gaseous BMe2(OH2), name: aquadimethylboron by ωB97X-D3(BJ) -> distance from central B to ligand C 1.583 angstrom, r(B-O) 1.770 angstrom, angle between two B–C bonds 123 °, bond angle ∠(C–B–O) 104 °
gaseous BMe2(SiH3) by PBE0-D3(BJ) -> r(B-C) between the central atom and the ligand 1.560 angstrom, r(B-Si) between the central atom and the ligand 2.031 angstrom, IAO charge on the central B 0.15 e, Bader charge of the central B atom 0.83 e
gaseous BMeCl2 by PBE0-D3(BJ) -> r(B-C) between the central atom and the ligand 1.551 angstrom, r(B-Cl) between the central atom and the ligand 1.751 angstrom, IAO charge on the central B 0.25 e, Bader charge of the central B atom 2.04 e
gaseous BMe(OiPr)⁻, singlet, anion of: isopropoxo(methyl)boron by ωB97X-D3(BJ) -> distance from central B to ligand C 1.617 angstrom, r(B-O) 1.403 angstrom, bond angle ∠(C–B–O) 107 °
gaseous BMe3(thf), thf: tetrahydrofuran by PBE0-D3(BJ) -> r(B-C) between the central atom and the ligand 1.603 angstrom, r(B-O) between the central atom and the ligand 1.746 angstrom, IAO charge on the central B 0.27 e, Bader charge of the central B atom 2.00 e
product complex of the gas-phase ligand exchange Ru(CH3)Cp(CO)2 + BH3 → RuHCp(CO)2 + BH2CH3, in the singlet electronic state by ωB97X-D3(BJ) -> B–C distance (bond formed in the reaction) 1.60 angstrom, Mayer bond order for the boron–carbon bond established in the course of the reaction 1.11
gaseous BMe2(NEtMe)⁺, doublet, cation of: (ethylmethylamino)dimethylborane by ωB97X-D3(BJ) -> distance from central B to ligand C 1.555 angstrom, r(B-N) 1.509 angstrom, angle between two B–C bonds 127 °, C-B-N bond angle (min.) 116 °, maximum C–B–N valence angle 117 °
ligand redistribution BBr3(g) + Al(CH3)3(g) → BBr2CH3(g) + Al(CH3)2Br(g) by ωB97X-D3(BJ) -> new B–C bond length in the first product 1.55 angstrom, MBO(B–C) for the new bond in the first product 1.23, Hirshfeld atomic charge of boron in product 1 0.14 e, distance between the newly bonded Al and Br atoms in the second product 2.27 angstrom, second-product Mayer bond order for the newly created Al–Br bond 1.12, Hirshfeld partial charge q(Al) in the second product 0.55 e